Computed values

- unmodified α-Al2O3(1-102) surface, etch step HCl(g) → Cl (on 1 Al) + H (on 1 O) (HCl splitting its H-Cl bond, starting over Al and O), 1.22 nm² cell: ωB97M-V//r²SCAN+rVV10 (remark: not checked against measurements) adsorption energy before reaction (negative if bound) -0.56 eV, reaction energy from the separated reactants to the product -2.02 eV
- otherwise H-covered Si(110), reaction SiF4(g) → SiF3* + F* (dissociative adsorption) at two bonded surface atoms (bare Si and bare Si), 1.25 nm² cell: rev-vdW-DF2//r²SCAN+rVV10 (remark: not checked against measurements) reactant adsorption energy (negative if bound) -0.23 eV, reaction energy relative to the separated reactants -1.80 eV